Calculated properties

r2SCAN+rVV10 run on freestanding ZrO2 membrane with (001) faces and 8 cation layers, derived from the polar oIII polymorph (Pca2_1), polar direction [001], H2O taken up on top and bottom (2 each per 27 Å² cell), faces identified by the polarization of the freshly cut slab (remark: not checked against measurements; the film left that phase as it relaxed, and what it became depends on the search; sensitive to the arrangement of H) finished: vacuum level at the polarization's positive face minus that at its negative face = 0.00 eV